Calculated properties

thermal ALD of Pt on Pt(111) from PtF6, then N2H4, doses: 10 Pa for 2 s then 100 Pa for 10 s, with 5 s purges by a mean-field microkinetic model on r2SCAN+rVV10//rev-vdW-DF2 (worse than guessing on published processes) (remark: this model missed its lab check; no growth of Pt; that may be false, as this functional puts deposition too far uphill) → net number of Pt atoms deposited per unit area per cycle at 300 °C 0.00 atoms/nm²